{"formula": "V4Fe2NiPtSn4", "sg": "I-4", "case": "same cell size and shape as Nb4Fe2NiPtSn4", "xc": "GGA-PBEsol", "compression modulus [GPa]": 110}
{"formula": "B5PAs3Sb", "sg": "R3m", "case": "+1% biaxial strain in the (10-10) plane", "xc": "MACE-MPA-0 (machine-learned potential)", "E_strain [meV per atom]": 2.525, "mean in-plane stress σ∥ (positive = tensile) [GPa]": 2.788}
{"formula": "ordered In0.5Al0.5Ni", "sg": "P4/mmm", "xc": "r²SCAN", "D(E) averaged from about 0.2 eV below to about 0.2 eV above EF [states/eV per atom]": 0.442, "Fermi velocity averaged over the Fermi surface [10⁵ m/s]": 6.482}
{"formula": "4H-ZnSe", "case": "relaxed from P63mc polymorph 2", "xc": "Stillinger-Weber (force field)", "E − E(P63mc, form 1) [meV per atom]": 0.000}
{"formula": "PdNi5", "sg": "P-62m", "xc": "r²SCAN", "remark": "doubtful: it includes the strain energy of another functional's geometry", "enthalpy of formation [eV atom⁻¹]": 0.08}
{"formula": "RhNiSi3Ge", "sg": "Pm", "xc": "GGA-PBEsol", "enthalpy of formation [eV atom⁻¹]": -0.43}
{"formula": "Co2PtCu8", "sg": "C2/m", "xc": "TM", "net magnetic moment μ [μB/atom]": 0.32}
{"formula": "ZnSnO3", "sg": "I4/mcm", "xc": "SevenNet-0 (machine-learned potential)", "enthalpy of formation [eV atom⁻¹]": -1.24}
{"formula": "Y2ScFe9", "sg": "R-3m", "xc": "r²SCAN", "net magnetic moment μ [μB/atom]": 1.63}
{"formula": "NiNbGe2", "sg": "P4/nmm", "case": "ferromagnetic (110) planes stacked antiferromagnetically", "xc": "GGA-PBEsol", "maximum site-projected spin moment [μ_B]": 0.001, "total energy relative to the FM-initialised calculation [meV per Ni atom]": 5.32}
{"formula": "CsVCl6", "sg": "F-43m", "xc": "GGA-PBEsol", "enthalpy of formation [eV atom⁻¹]": -1.32}
{"formula": "NaLaTi2O6", "sg": "P4/mmm", "xc": "mBJ", "calculated minimum direct energy gap [eV]": 3.277}
{"formula": "MgV2O5", "sg": "Cmcm", "case": "[001], [100] shear strain component = +3.38%", "xc": "B3PW91", "maximum site-projected spin moment [μ_B]": 1.019}
{"formula": "Ba3ZnTaNbO9", "sg": "P3m1", "xc": "GW (G₀W₀@r²SCAN)", "calculated band gap [eV]": 4.83}
{"formula": "NaSr2Fe2N3", "sg": "C2/c", "case": "ε_[100] = -4.5%, uniaxial", "xc": "PBEsol+DMFT", "long-time d-shell moment in the paramagnet (maximum over sites) [μ_B]": 2.439, "instantaneous d-shell moment (maximum over sites) [μ_B]": 2.739}
{"formula": "PuGe", "sg": "Pnma", "case": "+1.5% biaxial strain in the (100) plane", "xc": "rVV10", "net magnetic moment μ [μB/atom]": 2.92}
{"formula": "PbPtO4", "sg": "P2/m", "xc": "RPA@r²SCAN", "remark": "doubtful: it includes the strain energy of another functional's geometry", "enthalpy of formation [eV atom⁻¹]": -0.69}
{"formula": "PbNb2O2F8", "sg": "P-1", "xc": "rev-vdW-DF2", "remark": "doubtful", "effective mass of electrons [m₀]": 4.37}
{"formula": "BaGe3Te4", "sg": "Pm", "case": "(100) in-plane biaxial strain of +1.5%, no out-of-plane cell relaxation", "xc": "r²SCAN", "average nearest-neighbour interatomic distance [Å]": 2.835, "d_min(Ba–first shell) [Å]": 3.430, "maximum distance from Ba to its first-shell neighbors [Å]": 3.747}
{"formula": "MnNi6Zn", "sg": "P-6m2", "xc": "MACE-MPA-0 (machine-learned potential)", "lowest zone-centre optic mode frequency (negative when imaginary) [cm⁻¹]": 115.6}
{"formula": "RhPtAgAl", "sg": "F-43m", "xc": "LDA", "D(E) averaged from about 0.2 eV below to about 0.2 eV above EF [states/eV per atom]": 0.616, "Fermi velocity averaged over the Fermi surface [10⁵ m/s]": 4.245}
{"formula": "YIrAl6", "sg": "P4/mmm", "xc": "HSE", "remark": "doubtful: it includes the strain energy of another functional's geometry", "enthalpy of formation [eV atom⁻¹]": -0.58}
{"formula": "Ta3Cr4", "sg": "I4/mmm", "case": "same cell size and shape as Ta3Nb4", "xc": "MACE-MPA-0 (machine-learned potential)", "compression modulus [GPa]": 17}
{"formula": "CaB2Se4", "sg": "I4/m", "case": "same cell size and shape as CaB2S4", "xc": "rVV10", "effective mass of electrons [m₀]": 0.81}